r2SCAN+rVV10 run on SrPtBe (P213) finished: density = 7.79 g/cc, formation energy with respect to competing phases = 79 meV atom⁻¹, atomization energy per atom = 4.59 eV per atom, total DOS at the Fermi energy = 0.49 per eV per atom
HSE run on PdS6Cl2 (P21/c) finished: calculated smallest valence-to-conduction band separation at the same k-point = 3.06 eV
GGA-PBE run on Nb3Rh(210) (Pm-3n) finished: specific surface energy = 2.49 J/m^2
r2SCAN+rVV10 run on VRh3(100) (Pm-3m) finished: specific surface energy = 3.22 J/m^2